Computed values

trigonal Zr2SSeTe2 (space group P3m1, trigonal); r2SCAN+D3(BJ) (remark: without LO-TO splitting); highest optical phonon frequency at Γ: 307 cm^-1
RhPtZnCd (space group No. 47), on the lattice of RhPtZnIn; r2SCAN meta-GGA; mean nearest-neighbour (NN) spacing: 2.720 Å; average distance from the Cd site to its 12 nearest neighbors: 2.811 Å